Calculated properties

aqueous-phase Ge–Ge cleavage reaction of Ge(GeH3)3-GeH3 (a cluster model for Ge) with F⁻, extra explicit H2O: 3, etchant: 1 mol/L, pathway: direct, no adduct by PBE0-D3(BJ)/SMD//B3LYP-D4 (remark: this method missed its lab check) -> Gibbs energy change ΔG for forming the prereaction complex from the separated reactants at 25 °C 33.1 kJ/mol, intermediate free energy referenced to the free reactants (bond broken, entering group bonded to the centre, 25 °C) 154.2 kJ/mol, Gibbs free energy ΔG at 25 °C of the second transition state, in which the Ge–O bond forms and hydrogen is transferred, referenced to infinitely separated reactants 178.3 kJ/mol, Gibbs free energy of the product complex relative to the separated reactants at 25 °C 105.5 kJ/mol
Si-Si bond scission by HF2⁻(aq) across the Si(OH)-Si dimer of the H-passivated Si9 cage cut from Si(100) to model silicon, 1 M etchant, 3 more waters treated explicitly, associative channel by PBE0-D3(BJ)/SMD//B3LYP-D4 (remark: this method missed its lab check) -> Gibbs energy change ΔG for forming the prereaction complex from the separated reactants at 25 °C 13.6 kJ/mol, ΔG(separated reactants → TS1) for Si-F formation with 2 H transfers at 25 °C 55.8 kJ/mol, G(first intermediate, adduct) − G(separated reactants) at 25 °C 40.3 kJ/mol, Gibbs free energy ΔG at 25 °C of the second transition state, in which the Si–Si bond breaks, referenced to infinitely separated reactants 47.9 kJ/mol, G(INT2) − G(separated reactants) at 25 °C (bond broken, new group on the center) 35.0 kJ/mol, free energy of the H-transfer transition state TS3 relative to the isolated reactants at 25 °C 43.3 kJ/mol
the aqueous cleavage of the Sn-O bond of Sn(OH)3-OSn(OH)3 (a cluster model of SnO2) by OH⁻, 6 further explicit waters, etchant at 1 mol/L, hydrolysis by PBE0-D3(BJ)/SMD//B3LYP-D4 (remark: this method missed its lab check; includes the metal's uptake of water; the metal may hold too few waters; forms with a further bridge, which can be much lower, were left out) -> Gibbs energy change ΔG for forming the prereaction complex from the separated reactants at 25 °C -137.9 kJ/mol, Gibbs free energy of the product complex relative to the separated reactants at 25 °C -110.8 kJ/mol
aqueous cleavage of the B-O bond of B(OH)2-OSi(OH)3 (a cluster model of borosilicate glass) by water (helped by acetic acid), 1 M etchant, 3 more waters treated explicitly, associative channel by LC-ωPBE-D3(BJ)/SMD//B3LYP-D4 (remark: this method missed its lab check) -> Gibbs energy change ΔG for forming the prereaction complex from the separated reactants at 25 °C 10.3 kJ/mol, Gibbs free energy change at 25 °C from the separated reactants to transition state 1 (B-O bond-forming step) 43.0 kJ/mol, G(first intermediate, adduct) − G(separated reactants) at 25 °C 24.5 kJ/mol, free energy of intermediate 2 (an adduct) with respect to the isolated reactants at 25 °C 43.9 kJ/mol, Gibbs free energy of TS3 (B-O bond cleavage) relative to the separated reactants at 25 °C 46.2 kJ/mol, Gibbs free energy of the product complex relative to the separated reactants at 25 °C 15.7 kJ/mol
silicon nitride wet-etch step in which aqueous H3O⁺ breaks the Si-N bond of the model cluster Si(NHSiH3)F2-NHSiH3 by acid hydrolysis, 1 M etchant, 3 more waters treated explicitly, associative channel by PBE0-D3(BJ)/SMD//B3LYP-D4 (remark: this method missed its lab check) -> Gibbs energy change ΔG for forming the prereaction complex from the separated reactants at 25 °C 34.0 kJ/mol, Gibbs free energy change at 25 °C from the separated reactants to transition state 1 (Si-O bond-forming step) 58.6 kJ/mol, G(first intermediate, adduct) − G(separated reactants) at 25 °C 25.2 kJ/mol, free energy of intermediate 2 (an adduct) with respect to the isolated reactants at 25 °C 26.1 kJ/mol, Gibbs free energy of TS3 (Si-N bond cleavage) relative to the separated reactants at 25 °C 33.5 kJ/mol, Gibbs free energy of the product complex relative to the separated reactants at 25 °C -37.9 kJ/mol
aqueous SiH(NH2)2-NHSiH3 + OH⁻ reaction (Si–N cleavage, cluster model of hydrogen-rich nitride or polysilazane), 1 M etchant, 3 more waters treated explicitly, associative channel by LC-ωPBE-D3(BJ)/SMD//B3LYP-D4 (remark: this method missed its lab check) -> Gibbs energy change ΔG for forming the prereaction complex from the separated reactants at 25 °C 32.3 kJ/mol, Gibbs free energy change at 25 °C from the separated reactants to transition state 1 (Si-O bond-forming step) 60.1 kJ/mol, G(first intermediate, adduct) − G(separated reactants) at 25 °C 22.1 kJ/mol, Gibbs energy ΔG of transition state 2 (transfer of hydrogen) relative to the infinitely separated reactants at 25 °C 59.4 kJ/mol, free energy of intermediate 2 (an adduct) with respect to the isolated reactants at 25 °C 44.0 kJ/mol, Gibbs free energy of TS3 (Si-N bond cleavage) relative to the separated reactants at 25 °C 54.2 kJ/mol
aqueous cleavage of the Ti-N bond of Ti(OOH)(OH)2-NHTi(OH)3 (a cluster model of titanium nitride in peroxide) by HO2⁻ (keeping its O-O bond), 3 added explicit waters, c(etchant) = 1 mol/L, via initial addition of the new group to the metal by ωB97M-V/C-PCM//B3LYP-D4 (remark: this method missed its lab check; includes the metal's uptake of water; the metal may hold too few waters; forms with a further bridge, which can be much lower, were left out) -> Gibbs energy change ΔG for forming the prereaction complex from the separated reactants at 25 °C -52.8 kJ/mol, ΔG of the first intermediate (bond unbroken, new non-aqua ligand on the metal) vs. separated reactants at 25 °C -45.0 kJ/mol, G_rel of the 2nd TS (2 H transfers, T = 25 °C, zero at isolated reactants) -18.3 kJ/mol, ΔG(IM2) relative to isolated reactants (bond unbroken, new metal-bound group other than H₂O, T = 25 °C) -63.3 kJ/mol, ΔG(TS3) vs. separated reactants (Ti–O formation, H transfer, 25 °C) -47.4 kJ/mol, IM3 free energy (ΔG) measured from the separate reactants at 25 °C with a new group other than water attached to the metal before bond cleavage -75.3 kJ/mol
the aqueous cleavage of the Si-N bond of Si(OH)3-NHCH3 (a cluster model of SiCN) by acid hydrolysis with H3O⁺, 3 further explicit waters, etchant at 1 mol/L, associative path by LC-ωPBE-D3(BJ)/SMD//B3LYP-D4 (remark: this method missed its lab check) -> Gibbs energy change ΔG for forming the prereaction complex from the separated reactants at 25 °C -15.6 kJ/mol, Gibbs free energy change at 25 °C from the separated reactants to transition state 1 (Si-O bond-forming step) -3.9 kJ/mol, Gibbs free energy change for forming the intermediate adduct from the separated reactants at 25 °C -16.3 kJ/mol, Gibbs free energy of TS2 (Si–N bond cleavage with H transfer) relative to the separated reactants at 25 °C 19.8 kJ/mol, Gibbs free energy of the product complex relative to the separated reactants at 25 °C -81.2 kJ/mol